Calculated properties

NbMoS3Se, As substituting for Se in a sheet, 1 in 6 | GGA-PBEsol (remark: doubtful) | workfunction 5.67 eV
MnNi$_{5}$, (10$\bar{1}$0)-oriented film, approximately 7 Å in thickness, {11-20}-oriented in the parent hexagonal frame, platinum in place of the outermost nickel | r2SCAN meta-GGA | workfunction 5.14 eV
Ag$_{2}$AlF$_{5}$ (space group Immm), (100) face, thickness t = 9.2 Å | SOGGA (remark: doubtful: it includes the strain energy of another functional's geometry) | surface energy per unit area 0.56 J m-2
ordered Pt$_{3}$Ge$_{1.5}$Si$_{0.5}$ (space group Amm2), (010) face, thickness t = 7.0 Å | HSE03 | calculated VBM–CBM gap 0.00 eV
VSnS$_{4}$ (space group P2$_{1}$/c) | GGA-PBEsol | heat of formation -0.51 eV/atom
Hf$_{4}$Ta$_{11}$NbC$_{12}$ (space group R3m) | r2SCAN meta-GGA | density of states within about 0.4 eV of the Fermi energy 0.381 states/eV per atom
ordered In$_{0.5}$Ga$_{0.5}$P (space group Pmc2$_{1}$) | r2SCAN meta-GGA | average volume per atom 22.9 Å^3/atom
GeSe (space group R-3m), sheet, 3 layers | r2SCAN+rVV10 | m$_{e}$* 0.28 m₀
Zr5SnGe2 (space group Fmmm), Al substituting for Ge, 1 in 8 | HSE06 hybrid DFT | substitution energy E$_{sub}$ 1.13 eV
Ti$_{3}$Hf$_{2}$C$_{2}$N$_{3}$ (space group C2) | GGA-PBEsol | density of states within about 0.4 eV of the Fermi energy 0.338 states/eV per atom
Y$_{4}$Ag (space group I4/mmm) | r2SCAN meta-GGA | density of states within about 0.2 eV of the Fermi energy 1.426 states/eV per atom
YAuCuSi$_{2}$ (space group I$\bar{4}$m2), (100) face, thickness t = 10.1 Å | r2SCAN+SOC | density of states within about 0.2 eV of the Fermi energy 0.361 states/eV per atom
Rb$_{2}$InBr$_{5}$ (space group P4/mmm) | HSE06 hybrid DFT | D$_{calc}$ 3.525 g/cm^3 | average nearest-neighbor distance ⟨d$_{NN}$⟩ 2.957 Å | unit-cell edge length a 7.696 Å | c lattice constant 5.450 Å | mean bond length at the Rb site for 10-fold coordination 3.851 Å
Sn$_{5}$Ge$_{3}$Si$_{4}$ (space group Pm), neutral Si-on-Sn antisite (Si$_{Sn}$) (site 5 of 5), relative to the pure elements, supercell of 24 atoms | r2SCAN meta-GGA | formation energy E$_{f}$ 0.00 eV
BaTa$_{2}$O$_{6}$ (space group P$\bar{3}$1m) | GAM | harmonic mean of the directional hole effective masses 1.156 m₀
Sc$_{3}$Pt$_{4}$In (space group R$\bar{3}$m) | MS-B86bl | density of states within about 0.4 eV of the Fermi energy 0.492 states/eV per atom